When Al on the Sn site (site 2 of 3) in Sn3GeSi6 [R3m] (substitution level 1/12) is calculated with HSE, the calculated widest DOS gap near the Fermi level EF is 0.292 eV and the calculated gap between the highest occupied and lowest unoccupied levels is 0.000 eV.

We ran HSE on a (11-20) slab of AgBr3 [R-3m] (4.2 Å thick film) and found that its conduction band minimum below the vacuum level is 4.76 eV.

When CrInSe3 [Cmc21] is calculated with HSE, the net magnetic moment μ is 0.60 Bohr magnetons per atom.

When K2NaNbSe4 [I-42m] is calculated with MS2, the electron effective mass is 0.88 mₑ.

We ran MACE-MPA-0 (machine-learned potential) on a (100) slab of BaSrPtO3 [C2/m] (6.5 Å thick film) and found that its E_surf is 0.53 J/m².

When a (100) slab of Ga2BAs2Sb [Imm2] (9.7 Å thick film) is calculated with HSEsol+SOC, the conduction band minimum below the vacuum level is 4.13 eV.

When a neutral Sr interstitial in Sr3RhN3 [P63/m] (28-atom cell) is calculated with LDA, the DOS within ~0.4 eV of EF is 0.630 states/eV per atom.

When Ta5Co [P2/m] is calculated with TM, the net magnetic moment μ is 0.13 Bohr magnetons per atom.

When a (100) slab of NiIn3 [P42/mnm] (13.5 Å thick film) is calculated with HSE, the E_vac − EF is 4.19 eV.

We ran vdW-DF-C09 on Sn on the Pt site in PtSi2 [Pnnm] (substitution level 1/8) (remark: doubtful: it includes the strain energy of another functional's geometry) and found that its energy of substitution is 2.51 eV.

We ran r²SCAN on Mg2CdHgTe4 [I-4] and found that its length of lattice vector a is 6.505 angstrom and its unit-cell edge length c is 13.06 angstrom.

We ran GGA-PBEsol on a neutral Y vacancy in Y2ZnAl [P4/mmm] (32-atom cell) and found that its DOS within ~0.4 eV of EF is 0.723 states/eV per atom.